Simulation summary

| Formula | Space group | Case | Method | Result |
|---|---|---|---|---|
| Zr2TiSe6 | P-31m | two-dimensional crystal, 1 layer thick | r²SCAN+D3(BJ) | EA 5.29 eV |
| Ti3Ir4In | P4/mmm | Pb substituting for In, 1 in 4 | r²SCAN+SOC | ΔE_sub 1.50 eV |